Nb4N3 (#139), point defect Ni_{N}, energetically preferred site among the inequivalent ones by RPBE on r2SCAN geometries (remark: not checked against measurements) → Ni impurity formation energy, referenced to bulk Ni and N2 4.24 eV